[rVV10] orthorhombic Ge2TeSe in Pmc2_1, #26, +2.4% biaxial (001) strain at constant perpendicular cell length: mean nearest-neighbour (NN) spacing = 2.677 Å, shortest center-to-vertex distance in the Ge coordination polyhedron = 2.583 Å, maximum first-shell bond length around germanium = 2.847 Å
[PBEsol] monoclinic Sc2InGaO6 (scandium indium gallium oxide) in Cm, #8, +2.4% biaxial (001) strain at constant perpendicular cell length: mean nearest-neighbour (NN) spacing = 2.010 Å, shortest center-to-vertex distance in the Ga coordination polyhedron = 1.890 Å, maximum first-shell bond length around gallium = 2.498 Å
[rev-vdW-DF2] monoclinic InAl3B2N6 in Cm, #8, fixed GaAl3B2N6 cell: mean nearest-neighbour (NN) spacing = 1.642 Å, mean distance d_avg of the 4 nearest atoms from the In site = 2.114 Å
[PBEsol] orthorhombic MoIrCoNi intermetallic in Pmmm, #47, fixed NbIrCoNi cell: mean nearest-neighbour (NN) spacing = 2.602 Å, mean distance d_avg of the 12 nearest atoms from the Mo site = 2.625 Å
[PBEsol] orthorhombic Nb5V2C3N4 in Imm2, #44, +2.4% biaxial (001) strain at constant perpendicular cell length: mean nearest-neighbour (NN) spacing = 2.156 Å, shortest center-to-vertex distance in the C coordination polyhedron = 2.148 Å, maximum first-shell bond length around carbon = 2.223 Å
[PBE] orthorhombic Ti2CuAl intermetallic in Pmmm, #47, +3% [001]/[100] shear strain: mean nearest-neighbour (NN) spacing = 2.659 Å, shortest center-to-vertex distance in the Ti coordination polyhedron = 2.634 Å, maximum first-shell bond length around titanium = 2.909 Å
[PBE] hexagonal TiSiC2 in P6_3mc, #186, +2% biaxial (0001) strain at constant perpendicular cell length: mean nearest-neighbour (NN) spacing = 1.946 Å, shortest center-to-vertex distance in the C coordination polyhedron = 1.898 Å, maximum first-shell bond length around carbon = 2.139 Å
[PBEsol] zinc-blende InSb in F-43m, +1.6% uniaxial strain along [111], other dimensions held: mean nearest-neighbour (NN) spacing = 2.836 Å, shortest center-to-vertex distance in the In coordination polyhedron = 2.836 Å, maximum first-shell bond length around indium = 2.850 Å